Calculated properties

At the r2SCAN+rVV10 level, PrPd₂Sn₄ (Pnma) shows a D$_{calc}$ of 8.66 g/cm^3, a signed distance to the hull of all other phases (positive above) of 41 meV/atom and an electronic DOS g(E$_F$) of 0.42 per eV per atom.

At the r²SCAN level, Sc$_6$FeAl$_2$ (Fm-3m) shows a D$_{calc}$ of 3.27 g/cm^3, a signed distance to the hull of all other phases (positive above) of 219 meV/atom, an energy of cohesion of 4.07 eV/atom and an electronic DOS g(E$_F$) of 0.70 per eV per atom.

At the optB86b-vdW level, Y$_3$Ge$_2$ (P4/mbm) shows a D$_{calc}$ of 5.70 g/cm^3, a signed distance to the hull of all other phases (positive above) of 60 meV/atom and an electronic DOS g(E$_F$) of 0.92 per eV per atom.

According to r2SCAN+U, Li$_4$GaCr$_3$O$_8$ (P2/m) has a D$_{calc}$ of 4.52 g/cm^3 and a signed distance to the hull of all other phases (positive above) of 12 meV/atom.

At the r²SCAN level, Ti$_4$Al (Imma) shows a D$_{calc}$ of 4.30 g/cm^3, a signed distance to the hull of all other phases (positive above) of 47 meV/atom, an energy of cohesion of 4.65 eV/atom and an electronic DOS g(E$_F$) of 0.63 per eV per atom.

Experimentally, Nd2Hf2O7 (Fd-3m) has a density of 8.38 g/cm³. According to r²SCAN, Nd2Hf2O7 (Fd-3m) has a D$_{calc}$ of 8.28 g/cm^3 and a signed distance to the hull of all other phases (positive above) of -64 meV/atom.

When Nb2BN (Cmcm) is measured, the density is 7.85 g/cm³ (orthorhombic, powder, X-ray density, nitrogen-deficient Nb2BN(1-x), X-ray diffraction). At the r²SCAN level, Nb2BN (Cmcm) shows a D$_{calc}$ of 7.92 g/cm^3, a signed distance to the hull of all other phases (positive above) of 33 meV/atom, an energy of cohesion of 7.02 eV/atom and an electronic DOS g(E$_F$) of 0.26 per eV per atom.

According to r2SCAN+rVV10, ZnScGaO$_4$ (R3m) has a D$_{calc}$ of 5.18 g/cm^3, a signed distance to the hull of all other phases (positive above) of 38 meV/atom and an energy of cohesion of 5.54 eV/atom.

According to r²SCAN, TaWMo (Fmm2) has a D$_{calc}$ of 15.57 g/cm^3, a signed distance to the hull of all other phases (positive above) of 82 meV/atom, an energy of cohesion of 7.25 eV/atom and an electronic DOS g(E$_F$) of 0.45 per eV per atom.

At the r²SCAN level, ScZr$_4$N$_4$ (I4/m) shows a D$_{calc}$ of 6.41 g/cm^3, a signed distance to the hull of all other phases (positive above) of 44 meV/atom, an energy of cohesion of 6.88 eV/atom and an electronic DOS g(E$_F$) of 0.37 per eV per atom.

According to r²SCAN, BaCuScS$_3$ (Cmcm) has a D$_{calc}$ of 4.43 g/cm^3, a signed distance to the hull of all other phases (positive above) of -67 meV/atom and an energy of cohesion of 5.03 eV/atom.

Experimentally, MgO (Fm-3m) has a cohesive energy of 1000 kJ/mol (not a direct heat of vaporisation). Experimentally, MgO (magnesia, Fm-3m) has a density of 3.58 g/cm³. At the r²SCAN level, MgO (Pm-3m) shows a D$_{calc}$ of 3.71 g/cm^3, a signed distance to the hull of all other phases (positive above) of 810 meV/atom and an energy of cohesion of 4.44 eV/atom.

At the r²SCAN level, Ca$_2$P$_2$Se$_6$ (P2$_1$/c) shows a D$_{calc}$ of 4.04 g/cm^3, a signed distance to the hull of all other phases (positive above) of -83 meV/atom and an energy of cohesion of 3.67 eV/atom.

At the r²SCAN level, Pa$_3$Sb (Pm-3m) shows a D$_{calc}$ of 13.96 g/cm^3, a signed distance to the hull of all other phases (positive above) of -15 meV/atom, an energy of cohesion of 5.81 eV/atom and an electronic DOS g(E$_F$) of 1.51 per eV per atom.

According to r²SCAN, Ga$_2$Ge$_2$O$_7$ (P2$_1$/c) has a D$_{calc}$ of 5.02 g/cm^3, a signed distance to the hull of all other phases (positive above) of 56 meV/atom and an energy of cohesion of 4.91 eV/atom.

At the r²SCAN level, Sc$_2$CoCuSn$_2$ (P-4m2) shows a D$_{calc}$ of 6.24 g/cm^3, a signed distance to the hull of all other phases (positive above) of 43 meV/atom, an energy of cohesion of 4.36 eV/atom and an electronic DOS g(E$_F$) of 0.19 per eV per atom.